| crystal | symmetry | case | functional | O–N distance to the 2nd nearest N atom [Å] | O–N stretching force constant for the 2nd nearest N atom [eV/Å²] |
|---|---|---|---|---|---|
| wurtzite AlN | - | interstitial oxygen, charge +1, 1 unpaired electron | r2SCAN meta-GGA | 2.50 | 3.7 |
| wurtzite GaN | P63mc | interstitial O, neutral | HSE06 hybrid DFT | 2.44 | 4.3 |